Computed values

According to r2SCAN+rVV10, a loss peak (mostly the Si-H stretch of SiH bonded to three Si) in the infrared difference spectrum (after less before, reacting groups only, field normal to the surface, 20 cm-1 line width) of the step SiH3* → SiH* + H2(g) (at two bonded surface atoms (Ge-SiH3 and Ge-H)) on otherwise H-passivated (110) surface of Si (lateral cell size 1.3 nm²) (remark: not checked against measurements; this method's intensities are noisy on Si and Ge, and weak ones by twofold or more; the product may have lower forms) has an IIR lost per cell (one line of equal height) of 9.4 km/mol.
At the r2SCAN+rVV10 level, a loss peak (mostly the O-H stretch of weakly hydrogen-bonded OH bonded to Si) in the infrared difference spectrum (after less before, reacting groups only, field normal to the surface, 20 cm-1 line width) of the step O-H* + SiMe2(NMe2)2 → O-SiMe(NMe2)2* + CH4 on α-cristobalite SiO2(101) surface with 4.9 single silanol groups per nm² (lateral cell size 1.6 nm²) (remark: not checked against measurements; the product may have lower forms) shows an IIR lost per cell (one line of equal height) of 35 km/mol.
According to r2SCAN+rVV10, a loss peak (mostly the wag of NH2 bonded to two Si) in the infrared difference spectrum (after less before, reacting groups only, field normal to the surface, 20 cm-1 line width) of the step N-MoCl4* + NH3 → N-MoCl3(NH2)* + HCl (earlier: MoCl5 binds at N-H and loses Cl as HCl; one surface proton had also moved) on (0001) face of beta-Si3N4 carrying 6.0 NH2 sites and 6.0 NH sites per nm² (lateral cell size 1.5 nm²) (remark: not checked against measurements; the product may have lower forms) has an IIR lost per cell (one line of equal height) of 8.5 km/mol.
At the r2SCAN+rVV10 level, a loss peak (mostly the O-H stretch of OH bonded to two Al; the lower in wavenumber of 2 such) in the infrared difference spectrum (after less before, reacting groups only, field normal to the surface, 20 cm-1 line width) of the step O-H* + SiMe2(NMe2)2 → O-SiMe2(NMe2)* + HNMe2 on hydroxylated α-Al2O3(0001), with 15.3 bridging OH per nm² (1.4 nm² cell) (remark: not checked against measurements; the product may have lower forms) shows an IIR lost per cell (one line of equal height) of 7.1 km/mol.
At the r2SCAN+rVV10 level, a loss peak (mostly the O-H stretch of OH bonded to Ge) in the infrared difference spectrum (after less before, reacting groups only, field normal to the surface, 20 cm-1 line width) of the step O-H* + MoO2Cl2 → O-MoO2Cl* + HCl on Ge(100)-(2×1) surface made up of H–Ge–Ge–OH dimers with all OH groups on one side of the row (lateral cell size 1.3 nm²) (remark: not checked against measurements; this method's intensities are noisy on Si and Ge, and weak ones by twofold or more; the product may have lower forms) shows an IIR lost per cell (one line of equal height) of 25 km/mol.
According to r2SCAN+rVV10, a loss peak (mostly the Ga-H stretch of GaH bonded to three N) in the infrared difference spectrum (after less before, reacting groups only, field normal to the surface, 20 cm-1 line width) of the step H* + H* → H2(g) (at two bonded surface atoms (Ga-H and N-H)) on otherwise clean GaN(10-10) (lateral cell size 1.3 nm²) (remark: not checked against measurements; the product may have lower forms) has an IIR lost per cell (one line of equal height) of 56 km/mol.
According to r2SCAN+rVV10, a loss peak (mostly the O-H stretch of hydrogen-bonded OH bonded to two Hf) in the infrared difference spectrum (after less before, reacting groups only, field normal to the surface, 20 cm-1 line width) of the step O-H* + HfCl4 → O-HfCl3* + HCl on hydroxylated monoclinic HfO2(001), with 7.6 bridging OH per nm² (1.1 nm² cell) (remark: not checked against measurements; the product may have lower forms) has an IIR lost per cell (one line of equal height) of 12 km/mol.
According to r2SCAN+rVV10, a loss peak (mostly the Si-H stretch of SiH bonded to three C) in the infrared difference spectrum (after less before, reacting groups only, field normal to the surface, 20 cm-1 line width) of the step SiH3(g) + H* → SiH4(g) (at a surface Si atom) on H-covered 4H-SiC(0001) (lateral cell size 1.0 nm²) (remark: not checked against measurements; the product may have lower forms) has an IIR lost per cell (one line of equal height) of 17 km/mol.
At the r2SCAN+rVV10 level, a loss peak (mostly the antisymmetric C-H stretch of CH3 bonded to Si) in the infrared difference spectrum (after less before, reacting groups only, field normal to the surface, 20 cm-1 line width) of the step Cl* + SiMe3* → SiMe3Cl (earlier: SiMe3Cl dissociates at its bond to Cl) on adsorbate-free Ru(0001) (lateral cell size 1.0 nm²) (remark: not checked against measurements; the product may have lower forms) shows an IIR lost per cell (one line of equal height) of 3.5 km/mol.